Calculated properties

Calculations on V_O + 2 H near the a-HfO₂/a-SiO₂ interface (within non-crystalline HfO₂, 5.5 Å from interface no. 1) with hybrid DFT (HSE06) (remark: one site in one model; a lower structure may be missing; the passivant doesn't stay bonded at the defect; not checked against measurements) yield an E_bind(2 H) referenced to free atoms, positive for binding, at EF = EV of a-HfO₂ of 11.49 eV and an EB (positive = exothermic binding) from 2 atomic H, midgap EF in a-HfO₂ of 5.94 eV.